Simulation summary

- a-In–Ga–Zn–O with cation ratio In:Ga:Zn = 1:3:2, In atom (bonded to 5 O; 3.30 Å from the defect) at interstitial H (charge -1; as a hydroxyl; nearest metals Zn at 2.6 Å, Ga at 2.6 Å, Ga at 2.7 Å, In at 3.3 Å and In at 3.3 Å): LAK on r²SCAN geometries (remark: such values missed their lab check, which had only other elements; a learned potential made the glass; metals trap two of the electrons, and in HSE06 such forms are almost never as stable as charge +1) indium-115 quadrupolar coupling C_Q -200 MHz
- amorphous InGaZnO₄, In atom (bonded to 5 O; 2.87 Å from the defect) at interstitial H (charge +1; as a hydroxyl; nearest metals Ga at 2.5 Å, In at 2.6 Å, In at 2.7 Å, In at 2.9 Å and Ga at 2.9 Å): DFT-r2SCAN (remark: such values missed their lab check, which had only other elements; a learned potential made the glass; includes a lasting rearrangement of the glass) indium-115 quadrupolar coupling C_Q -204 MHz, quadrupolar asymmetry parameter ηQ 0.58